Al1 In4 N4 P1 (Imm2, orthorhombic) / HISS (remark: doubtful: it includes the strain energy of another functional's geometry) / energy of mixing from In4AlP5 and In4AlN5 in the Imm2 structure: 114.5 meV/atom